{"formula": "Hf1 Mo1 N2(010)", "sg": "Pnma, no. 62", "case": "7.5 Å thick film", "xc": "rev-vdW-DF2", "calculated band gap Eg [eV]": 0.00}
{"formula": "Cr1 N6 Ti5", "sg": "C2/m, no. 12", "case": "substitutional Hf impurity at the Ti site (Hf_Ti) (site 3 of 3), site fraction 1/15", "xc": "HSE", "remark": "not the ground state; doubtful: it includes the strain energy of another functional's geometry", "substitution energy E_sub [eV]": 0.38}
{"formula": "Ba1 Li2 Mg2 Si2(10-10)", "sg": "R-3m, no. 166", "case": "3.9 Å thick film", "xc": "r²SCAN", "density of states N(E) averaged over approximately EF ± 0.2 eV [states/eV per atom]": 0.319}
{"formula": "Ge3Si", "sg": "P21/m", "case": "neutral Ge vacancy (site 3 of 3), 32-atom cell, Ge-rich", "xc": "r²SCAN", "formation energy [eV]": 2.73}
{"formula": "Ba1 Nb2 O8 Sn1(100)", "sg": "C2/m, no. 12", "case": "4.5 Å thick film", "xc": "vdW-DF3-opt2", "conduction band minimum below the vacuum level [eV]": 4.36}
{"formula": "Be2 Mg1 S5 Zn2", "sg": "R3m, no. 160", "xc": "HSE", "calculated largest Eg near the Fermi energy [eV]": 3.970, "calculated energy gap between occupied and unoccupied states [eV]": 3.970}
{"formula": "CuPtSb", "sg": "Cmce", "case": "(001) surface, 12.9 Å film", "xc": "HISS", "remark": "doubtful: it includes the strain energy of another functional's geometry", "surface formation energy [J m-2]": 1.27}
{"formula": "tetragonal PdS", "experimental value": "band gap 1.6 eV", "xc": "CAM-B3LYP", "calculated largest Eg near the Fermi energy [eV]": 3.433, "calculated energy gap between occupied and unoccupied states [eV]": 3.433}